Computed values

Task: estimate the PBEsol (partly with r²SCAN force constants) + T-matrix and Boltzmann transport result for a Nb_{C} center in 3C-silicon carbide in F-43m, no. 216 (charge state +3, Nb relaxed off-center, resembling an interstitial–vacancy pair, free-carrier scattering neglected) (remark: the same calculation in r2SCAN missed its lab check on dopants that give free carriers; the defect's scattering is probably a little low; may not be converged in the phonon mesh).
Answer: 300 K lattice thermal conductivity at a defect density of 1E17 cm-3 478 W/m-K, κ_ph (T = 300 K, n_def = 1 × 10¹⁸ cm⁻³) 441 W/m-K, lattice thermal conductivity (LTC) with 1 × 10^19 defects/cm^3 at room temperature 308 W/m-K and lattice thermal conductivity at room temperature for a defect concentration of 1 × 10²⁰ cm⁻³ 140 W/m-K